HSE06 hybrid DFT gives rhombohedral LiBe<sub>4</sub>N<sub>3</sub> (#166) a calculated VBM–CBM gap of 4.5 eV.
r2SCAN meta-GGA gives Cs2Au3 (Immm) an elastic shear modulus of 15 GPa and a modulus of elasticity of 40 GPa.
r2SCAN meta-GGA predicts that the (03-32) surface of PbGe2O6 (P321) has a surface energy per unit area of 1.3 J/m2.
r2SCAN meta-GGA gives Ca2Sc2O5 (C2/m) a mean atomic volume of 13 Å^3/atom.
r2SCAN+rVV10 predicts that BaCuCdAlSe4 (I-4) has a crystallographic density D<sub>x</sub> of 5.38 g/cm3, an energy above the convex hull of competing phases of 59 meV/atom and a cohesive energy of the solid of 3.90 eV per atom.
HSE06 hybrid DFT predicts that PbSnTe2 (R-3m) has a calculated VBM–CBM gap of 0.7 eV.
r2SCAN meta-GGA gives rhombohedral BaPd<sub>6</sub>TiSe<sub>2</sub>S<sub>6</sub> (#148) an elastic shear modulus of 29 GPa and a modulus of elasticity of 79 GPa.
r2SCAN+DMFT at 600 K with a fixed double counting, paramagnetic predicts that trigonal ZrNb<sub>3</sub>Fe<sub>6</sub>Ga<sub>2</sub> (#156) (double counting: fixed, bands: r2scan, kelvin: 600) has a DMFT gap in the paramagnetic phase of 0.0 eV, a largest PM-state long-lived site magnetic moment along one axis calculated with DMFT of 1.08 μ_B and a largest equal-time local moment ⟨m_z²⟩^(1/2) from dynamical mean-field theory (DMFT) of 2.04 μ_B.
r2SCAN meta-GGA gives monoclinic Sc<sub>6</sub>Ge (#4) (no spin) a formation enthalpy of -0.3 eV per atom.
r2SCAN+rVV10 predicts that trigonal NiAuSn<sub>2</sub>Bi<sub>4</sub> (#156) has a formation enthalpy of -0.1 eV per atom.
r2SCAN meta-GGA predicts that trigonal LuCuZnAs<sub>2</sub> (#156) has a calculated VBM–CBM gap of 0.3 eV.
r2SCAN+rVV10 gives monoclinic RhVS<sub>4</sub> (#10) (remark: the magnetic order is undecided) a magnetization M of 0.2 Bohr magnetons per atom.